Computed values

GGA-PBEsol run on perovskite CaTiO3 with 1 Ca replaced by Na and 1 Ti by Ta in a supercell of 8 formula units, P1, one SQS, σ_ij = 0, pseudocubic frame with a ≤ b ≤ c (remark: not checked against measurements; the perovskite cell's tilts and polarity may come from its cation order) finished: mean angle subtended at a shared anion by adjacent octahedral cations = 153.7 deg, maximum deviation of the cell angles from 90° = 1.1 deg